First-principles data

[r²SCAN] KCu4AsS4 (P21): hole effective mass mh* at 5° to the [101] axis = 1.5 m_e, hole effective mass along the b axis = 1.6 m_e, hole effective mass mh* at 17° to the [10−1] axis = 4.5 m_e
[r²SCAN] monoclinic Th4Cm3O14 (C2/m): hole effective mass along the b axis = 0.83 m_e, hole effective mass mh* at 17° to the [10−1] axis = 15 m_e, hole effective mass mh* at 2° to the [101] axis = 24 m_e
[r²SCAN+U+rVV10] monoclinic KAgCo2Cl6 (C2/c): mh* (14° from a*) = 4.7 m_e, hole effective mass along the b axis = 7.8 m_e, hole effective mass at 14° from the c axis = 8.2 m_e
[r²SCAN+rVV10] triclinic C15H13Cl2NO2 (P-1): hole effective mass mh* at 12° to the [110] axis = 20 m_e
[r²SCAN+U] FeV2(PO4)3 (P-1): hole effective mass at 20° from the c axis = 2.6 m_e, hole effective mass mh* at 12° to the [10−1] axis = 5.8 m_e, effective hole mass at 5 degrees from the direction perpendicular to the a–c plane = 20 m_e
[r²SCAN+rVV10] monoclinic Tl2LaCeS4 (P2/m): hole effective mass along the b axis = 24 m_e
[r²SCAN+rVV10] monoclinic NaTlRuBr6 (C2): mh* (15° from a*) = 2.3 m_e, hole effective mass at 15° from the c axis = 7.8 m_e, hole effective mass along the b axis = 8.2 m_e
[r²SCAN] BaNb10SiO19 (P63): effective hole mass parallel to the ab plane = 7.8 m_e, mh* (∥ c) = 9.1 m_e
[r²SCAN+rVV10] rhombohedral Na3Ag3Sb2 (R-3m): effective hole mass parallel to the ab plane = 0.54 m_e, mh* (∥ c) = 0.95 m_e
[r²SCAN] tetragonal RbTl2Zn2F7 (I4/mmm): effective hole mass parallel to the ab plane = 1.4 m_e, mh* (∥ c) = 21 m_e
[r²SCAN+rVV10] rhombohedral Ba3SmInS6 (R-3c): effective hole mass parallel to the ab plane = 1.9 m_e, mh* (∥ c) = 2.5 m_e
[r²SCAN] orthorhombic Gd3YO6 (Cmc21): hole eff. mass (a direction) = 2.9 m_e, mh* (∥ c) = 3.5 m_e, hole effective mass along the b axis = 4.1 m_e
[r²SCAN] rhombohedral Ru2O3F3 (R-3): effective hole mass parallel to the ab plane = 3.6 m_e, mh* (∥ c) = 3.8 m_e
[r²SCAN] monoclinic Bi(TeO3)F (P21/m): hole effective mass along the b axis = 0.85 m_e, hole eff. mass (a direction) = 1.8 m_e, effective mass of holes along c* = 12 m_e
[r²SCAN] hexagonal Pm3MgAlS7 (P63): effective hole mass parallel to the ab plane = 0.97 m_e, mh* (∥ c) = 1.6 m_e
[r²SCAN] tetragonal Cs4K2CuSi2O8 (P42/mnm): mh* (∥ c) = 7.3 m_e